Computed values

- La2 Mg1 O6 Sn1 (space group R-3), mobile holes (h⁺): HSE06 + spin-orbit coupling highest power factor over relaxation time (300 K) 40 ×10¹⁰ W/(m K² s), highest power factor over relaxation time (600 K) 55 ×10¹⁰ W/(m K² s), highest power factor over relaxation time (900 K) 62 ×10¹⁰ W/(m K² s)